Calculated properties

With r2SCAN, we obtain for recoil-free γ-ray resonance absorption by tin-119 in rhombohedral BaSnO$_{3}$ (space group R$\bar{3}$m) an average Mössbauer isomer shift (IS) referenced to CaSnO$_{3}$ or SnO$_{2}$ of 0.21 mm/s. Calculations on recoil-free γ-ray resonance absorption by tin-119 in monoclinic LaMg$_{3}$Sn$_{2}$ (space group C2/m) with r2SCAN yield an average Mössbauer isomer shift (IS) referenced to CaSnO$_{3}$ or SnO$_{2}$ of 1.96 mm/s. Calculations on recoil-free γ-ray resonance absorption by tin-119 in orthorhombic Ta$_{12}$Sn$_{3}$Sb (space group Pmmm) with r2SCAN yield an average Mössbauer isomer shift (IS) referenced to CaSnO$_{3}$ or SnO$_{2}$ of 1.25 mm/s. With r2SCAN, we obtain for the 119Sn Mössbauer spectrum of Y2AgSn3 (space group Fmmm) an average Mössbauer isomer shift (IS) referenced to CaSnO$_{3}$ or SnO$_{2}$ of 1.99 mm/s. With r2SCAN, we obtain for the 119Sn Mössbauer spectrum of LuMn6Sn6 (space group P6/mmm) an average Mössbauer isomer shift (IS) referenced to CaSnO$_{3}$ or SnO$_{2}$ of 1.89 mm/s. With r2SCAN, we obtain for recoil-free γ-ray resonance absorption by tin-119 in tetragonal YRu$_{4}$Sn$_{6}$ (space group I$\bar{4}$2m) an average Mössbauer isomer shift (IS) referenced to CaSnO$_{3}$ or SnO$_{2}$ of 1.87 mm/s. With r2SCAN, we obtain for recoil-free γ-ray resonance absorption by tin-119 in tetragonal Sr$_{2}$MgPt$_{4}$Sn$_{3}$ (space group P$\bar{4}$m2) an average Mössbauer isomer shift (IS) referenced to CaSnO$_{3}$ or SnO$_{2}$ of 1.64 mm/s. Calculations on recoil-free γ-ray resonance absorption by tin-119 in monoclinic Ba$_{3}$MgSn$_{3}$ (space group C2/m) with r2SCAN yield an average Mössbauer isomer shift (IS) referenced to CaSnO$_{3}$ or SnO$_{2}$ of 1.97 mm/s. Calculations on the 119Sn Mössbauer spectrum of BaSn4 (space group Cmcm) with r2SCAN yield an average Mössbauer isomer shift (IS) referenced to CaSnO$_{3}$ or SnO$_{2}$ of 2.53 mm/s. With r2SCAN+rVV10, we obtain for the 119Sn Mössbauer spectrum of Ca5Sn3Br16 (space group Cm) an average Mössbauer isomer shift (IS) referenced to CaSnO$_{3}$ or SnO$_{2}$ of 4.26 mm/s. Calculations on recoil-free γ-ray resonance absorption by tin-119 in monoclinic Sn$_{3}$Te$_{2}$Se (space group C2/c) with r2SCAN+rVV10 yield an average Mössbauer isomer shift (IS) referenced to CaSnO$_{3}$ or SnO$_{2}$ of 3.54 mm/s. With r2SCAN, we obtain for recoil-free γ-ray resonance absorption by tin-119 in monoclinic CaSnO$_{3}$ (space group C2/c) an average Mössbauer isomer shift (IS) referenced to CaSnO$_{3}$ or SnO$_{2}$ of 0.04 mm/s. Calculations on recoil-free γ-ray resonance absorption by tin-119 in triclinic Ba$_{2}$Sn$_{8}$Bi (space group P$\bar{1}$) with r2SCAN yield an average Mössbauer isomer shift (IS) referenced to CaSnO$_{3}$ or SnO$_{2}$ of 2.51 mm/s. Calculations on recoil-free γ-ray resonance absorption by tin-119 in monoclinic Sr$_{5}$Zn$_{2}$Sn$_{5}$ (space group C2/m) with r2SCAN yield an average Mössbauer isomer shift (IS) referenced to CaSnO$_{3}$ or SnO$_{2}$ of 2.13 mm/s. With r2SCAN+rVV10, we obtain for recoil-free γ-ray resonance absorption by tin-119 in monoclinic Sn$_{3}$SeS$_{3}$ (space group P2$_{1}$/m) an average Mössbauer isomer shift (IS) referenced to CaSnO$_{3}$ or SnO$_{2}$ of 2.60 mm/s. Calculations on recoil-free γ-ray resonance absorption by tin-119 in monoclinic RhPt$_{3}$Sn$_{4}$ (space group P2/m) with r2SCAN yield an average Mössbauer isomer shift (IS) referenced to CaSnO$_{3}$ or SnO$_{2}$ of 1.76 mm/s.